Simulation summary

monoclinic ZrSrSi₂O₇ (space group C2) | SevenNet-l3i5 (machine-learned potential) | isotropic shear modulus μ (Hill approximation) 57.21 GPa | Young's modulus (Voigt–Reuss–Hill average) 149.9 GPa | νH 0.310 | longitudinal wave velocity of the polycrystalline aggregate 7.278 km/s | transverse sound velocity vt of the polycrystalline aggregate 3.820 km/s | elastic Debye temperature θD 536.0 K
monoclinic H₂BiSbS₄ (space group Cm) | vdW-DF3-opt1 | calculated band-gap energy 0.48 eV
orthorhombic Ga₂CaSe₂Te₂ (space group Cccm) | DFT-HSE06 | calculated minimum direct band gap 1.941 eV
tetragonal B₃As₂Sb (space group I4̄m2), +6.75% shear deformation between [001] and [110] | DFT-PBEsol (remark: without LO-TO splitting) | highest optical phonon frequency at Γ 699 cm^-1
trigonal GaInTe (space group P3m1), uniaxial strain ε = -1% along [0001] | r²SCAN+SOC | DOS near EF (about ±0.2 eV) 0.303 states/eV per atom | mean Fermi velocity ⟨vF⟩ 7.942 10⁵ m/s | strain energy per atom 0.274 meV atom⁻¹ | axial stress under uniaxial loading (tensile positive) -0.288 GPa
CsRbSrCaAs2 (space group Pmm2) | r²SCAN+D3(BJ) (remark: doubtful: it includes the strain energy of another functional's geometry) | energy relative to the composition-weighted average of Rb₂SrCaAs₂ and Cs₂SrCaAs₂ in their P4̄m2 forms 3.628 meV atom⁻¹
BaSrPb4Te6 (space group C2/m), -3.6% uniaxial strain along [010] | DFT-r2SCAN | maximum distance from Pb to its first-shell neighbors 3.352 Å | mean lateral strain ε_lat 1.183 %
hexagonal Ga₃Ba₂Si (space group P6/mmm), -3% biaxial strain parallel to (112̄0) | DFT-r2SCAN (remark: without LO-TO splitting) | highest optical phonon frequency at Γ 339 cm^-1
monoclinic In₅GaP₂Bi₄ (space group C2) | PET-OMat-S (machine-learned potential) | lowest optical phonon frequency at Γ (imaginary shown as negative) 24.82 cm^-1
monoclinic Ga₂In₂SSe₃ (space group Pm), under biaxial strain of -3% in the (001) plane, other dimensions fixed | r²SCAN+D3(BJ) | lowest optical phonon frequency at Γ (imaginary shown as negative) 49.05 cm^-1
HfSe2Br2 (space group C2/m) | vdW-DF-C09 | electron effective mass 0.39 m_0
orthorhombic GaZn₂PdBa (space group Imm2), under 2 GPa | DFT-r2SCAN (remark: without LO-TO splitting) | highest optical phonon frequency at Γ 199 cm^-1
trigonal NaRbTeI₆ (space group P312) | DFT-r2SCAN | one-third of the trace of the high-frequency dielectric tensor 3.907 | zero-frequency electronic refractive index (directional average) 1.977
orthorhombic K₂CsBr₃ (space group Immm) | WC | calculated minimum direct band gap 4.250 eV
tetragonal ZrHfGe₂O₈ (space group I4̄m2) | DFT-r2SCAN | total (electronic + ionic) dielectric constant 14.1
monoclinic H₄SnP₂F₂ (space group C2/m), -3% biaxial strain parallel to (001) | r²SCAN+D3(BJ) | lowest optical phonon frequency at Γ (imaginary shown as negative) 59.89 cm^-1
tetragonal Fe₆SbSi (space group P4/mmm) | PBEsol+SOC | DOS near EF (about ±0.2 eV) 0.754 states/eV per atom | maximum spin magnetic moment on a single atom 2.638 μ_B | highest atom-resolved orbital moment mL in absolute value 0.061 μ_B
tetragonal Ni₂B (space group I4/mcm), uniaxial strain ε = +1.2% along [001] | DFT-r2SCAN | lowest optical phonon frequency at Γ (imaginary shown as negative) 148.9 cm^-1
trigonal CdPb₅S₆ (space group P3̄m1) | DFT-PBEsol | elastic tensor component C13 49.64 GPa | elastic tensor component C33 90.56 GPa | elastic tensor component C44 38.48 GPa | νH 0.310 | longitudinal wave velocity of the polycrystalline aggregate 3.647 km/s | transverse sound velocity vt of the polycrystalline aggregate 1.912 km/s
Ga7P6As (space group R3m) | DFT-HSE06 | calculated minimum direct band gap 2.163 eV
monoclinic Al₂GaMg₂ (space group P2/m) | PET-OMat-S (machine-learned potential) (remark: doubtful; without LO-TO splitting) | highest optical phonon frequency at Γ 321 cm^-1
trigonal Al₂In₄PAs₅ (space group P3m1) | PET-OMAD-S (machine-learned potential) | elastic tensor component C44 23.95 GPa | νH 0.298 | Vickers hardness predicted by an empirical model 4.214 GPa | longitudinal wave velocity of the polycrystalline aggregate 4.449 km/s | transverse sound velocity vt of the polycrystalline aggregate 2.385 km/s | elastic Debye temperature θD 268.0 K
tetragonal ordered Mg₀.₂Zn₀.₈Te (space group I4̄m2) | DFT-r2SCAN | total (electronic + ionic) dielectric constant 9.9
trigonal TiTa₂Si₃C₆ (space group P3m1) | MACE-MPA-0 (machine-learned potential) (remark: without LO-TO splitting) | highest optical phonon frequency at Γ 691 cm^-1
Hf2CN4 (space group P-3m1) | PET-OMAD-S (machine-learned potential) (remark: without LO-TO splitting) | highest optical phonon frequency at Γ 2083 cm^-1
triclinic PCl₃ (space group P1̄) | rVV10 | K0 8 GPa
stannite ZnCu₂SiTe₄ | optB88-vdW | average volume per atom 28.0 Å^3/atom
orthorhombic Al₂ZnNiIr₂Ta₃ (space group Amm2) | DFT-PBEsol | formation energy -0.52 eV/atom
tetragonal MgGa₂ZnBa (space group I4̄m2) | SevenNet-0 (machine-learned potential) | isotropic shear modulus μ (Hill approximation) 10.52 GPa | Young's modulus (Voigt–Reuss–Hill average) 28.73 GPa | elastic tensor component C11 51.62 GPa | elastic tensor component C12 21.87 GPa | elastic tensor component C13 31.27 GPa | elastic tensor component C33 48.40 GPa
tetragonal CuTa₈ (space group I4/mmm) | HSE03 | average volume per atom 17.5 Å^3/atom
Lu2HfZrN2O4 (space group C2) | DFT-PBEsol | formation energy -2.80 eV/atom
Ru5Ni (space group P-6m2), +3.6% uniaxial strain along [1-100] | DFT-r2SCAN | DOS near EF (about ±0.2 eV) 0.925 states/eV per atom | strain energy per atom 22.21 meV atom⁻¹ | axial stress under uniaxial loading (tensile positive) 14.76 GPa